First-principles data

| crystal | space group | system | theory | remark | result |
|---|---|---|---|---|---|
| splitting of chemisorbed CH3CHCHC into adsorbed CH2CHCHC and a hydrogen adatom on Si-terminated WSi2(112) with the tetragonal structure | - | - | rev-vdW-DF2 | - | d(C–H) at the transition state for the bond being cleaved 1.49 Å; ν_imag of the transition state (magnitude, slab frozen) 720 cm⁻¹; net atomic Bader charges summed over the adsorbate in the transition state -1.85 e; zero-point vibrational energy correction to the forward reaction barrier -0.15 eV |
| Ga-P bond breaking by HBr(aq) in GaP modeled as a Ga(OH)2(H2O)-PH2 cluster | - | 3 additional explicit water molecules, 1 M preassociated etchant, incoming ligand binds to the metal first | PBE0-D3(BJ)/SMD//B3LYP-D4 | this method missed its lab check; the change with temperature is unreliable; the metal has fewer neighbors than in many solids, so may react far more easily than its film; the metal may hold too few waters; ωB97M-V's barriers on metals are below measured ones | log10 k (Eyring, per bond, k in s⁻¹, 80 °C, 1 M preassociated etchant) 3.7 |
| gas-phase TaI5 + CH3 → TaI4 + CH3I abstraction transition state | - | doublet-state reaction | ωB97X-D3(BJ) | - | bond-breaking Ta···I distance 2.63 Å; Ta-I Mayer bond order (breaking bond) 1.22; length of the forming C–I bond 2.81 Å; Mayer bond order of the incipient C···I bond 0.25 |
| Rh | Fm-3m, No. 225 | Rh vacancy migration, diffusion of the material's own atoms | RPBE on r2SCAN geometries | - | activation energy of diffusion with equilibrium vacancies 3.49 eV |
| reaction of adsorbed SiH4 with adsorbed Br to form adsorbed SiH3 and adsorbed HBr on the Si-terminated (10-12) facet of NbSi2 | - | - | rev-vdW-DF2 | this method missed its lab check; the surface itself rearranges; a lower path, on which other bonds change too, may exist; only an estimate, as no saddle converged | E_a relative to separately adsorbed reactants 1.82 eV |
| S substituting for Co at the coincidence interface of Si-terminated CoSi2(111) with N-terminated WC-type TaN(0001) | - | solute on the most compressed Co site, one per 0.86 nm², 7:12 cell match, 10.9° rotation, TaN strain -2.2% and -2.2% | r2SCAN | not checked against measurements; an idealized interface, with no sites tried inside the TaN; a lower structure may exist; the clean interface may be only metastable | segregation energy from substitutional solution in the CoSi2 bulk (negative when the solute is bound) -0.30 eV |
| the aqueous cleavage of the In-N bond of InCl2(H2O)-NH2 (a cluster model of InN) by H3PO4 | - | 3 further explicit waters, etchant at 1 mol/L, a path on which the metal first binds the new group | LC-ωPBE-D3(BJ)/SMD//B3LYP-D4 | this method missed its lab check; the metal has fewer neighbors than in many solids, so may react far more easily than its film; the metal may hold too few waters; ωB97M-V's barriers on metals are below measured ones | Δ‡G at 25 °C (greatest increase from the reactants or any preceding local minimum) 68.8 kJ mol⁻¹; log10 of the pseudo-first-order Eyring rate constant per bond in s⁻¹ at 25 °C and 1 mol/L etchant 0.7 |
| amorphous In-Ga-Zn oxide (In:Ga:Zn = 10:1:1) | - | O atom (bonded to 4 In; 3.84 Å from the defect) at interstitial H (charge +1; as a hydroxyl; nearest metals In at 2.6 Å, In at 2.7 Å, In at 2.7 Å, Ga at 2.9 Å and In at 3.0 Å) | HSE06 on r2SCAN geometries | such values missed their lab check; a learned potential made the glass | nuclear quadrupole coupling constant C_Q of ¹⁷O 2.17 MHz |
| pair of neutral Na and Cl atoms in vacuum | - | spin-polarized (unrestricted), lowest state found | scalar-relativistic CCSD(T) | unlike r2SCAN's | number of unpaired electrons (n_α − n_β) at r = 0.125 Å 2; number of unpaired electrons (n_α − n_β) at r = 0.15 Å 2; number of unpaired electrons (n_α − n_β) at r = 0.2 Å 2; number of unpaired electrons (n_α − n_β) at r = 0.25 Å 2; number of unpaired electrons (n_α − n_β) at r = 0.3 Å 2; number of unpaired electrons (n_α − n_β) at r = 0.45 Å 0.00 |
| H3O⁺-mediated Si–N hydrolysis in the SiN_x cluster model Si(NH2)3-NHSiH3 in aqueous acid | - | 3 additional explicit waters, etchant concentration 1 mol/L, associative mechanism, alternative to the lowest-energy path located | DLPNO-CCSD(T)/CBS//B3LYP-D4 plus ωB97M-V/SMD solvation | this method missed its lab check; ωB97M-V's Si-N barriers are far below those from measured etch rates | Δ‡G at 25 °C (greatest increase from the reactants or any preceding local minimum) 82.0 kJ mol⁻¹ |
| Ir(111) (clean surface) | - | O atom (in C4CrO4; bonded to C; O-C 1.17 Å) of reacted Cr(CO)6 (split into C4CrO4 (on Ir) and 2 × CO (on Ir)), adsorbate coverage of 0.98 per nm² | PBEsol ΔSCF on r2SCAN+rVV10 geometries | not checked against measurements; other products may be lower | ΔE_B(O 1s) relative to C-bonded O in Cr(CO)6 gas with the surface's pre-adsorption work function added -3.42 eV |
| amorphous Si3N4 surface with 4.3 NH2 and 4.3 NH groups per nm² | - | I atom (in a molecule with no bond to the surface; accepting an H bond from N) of intact adsorbed SiH2I2, adsorbate coverage of 0.86 per nm² | HSE06 ΔSCF on r2SCAN+rVV10 geometries | its lab check passed, but had no case like this; one small patch, and a learned potential made the glass; the surface is metastable, as it has a lower form; partly dissociated, with a bond stretched by over 18% | I 3d5/2 core-electron binding energy (CEBE) from the adsorbate-free substrate's vacuum level on a scale anchored to one measured line 622.13 eV |
| a free-standing (011) film of 8 cation layers cut from antipolar orthorhombic (Pbca) ZrO2 | - | indexed on a 10.1 × 5.3 × 5.1 Å cell, with 3 H2O taken up on each face per 74 Å² cell | r2SCAN+rVV10 | not checked against measurements; sensitive to the arrangement of H | ECoN in cation layer 7 (numbered from the side with the higher vacuum level) 6.9; ECoN in cation layer 8 (numbered from the side with the higher vacuum level) 5.7 |
| Hf | P63/mmc | slip by 1/3[2-1-10] on (0001) | LDA on r2SCAN geometries | not checked against measurements; the true top may lie between two points | γ_usf, relaxed parallel as well as perpendicular to the slip plane 428 mJ/m² |
| substitutional F at a site 4.6 Å below the Pt(111) surface | - | - | rev-vdW-DF2 | this method missed its lab check on pure metals | substitutional formation energy E_f (μ_F from gaseous HF minus 1/2 H2, μ_Pt from bulk solid Pt) 2.96 eV |
| N on O's site in amorphous In-Zn oxide (In:Zn = 1:2) | - | Fermi level at the conduction band minimum, against ½N2 and ½O2 | HISS | a learned potential made the glass; not checked against measurements, and a related check on crystals missed; a single hole may be bound too weakly | σ of the defect formation energy E^f over all sampled sites for q = 0 0.21 eV |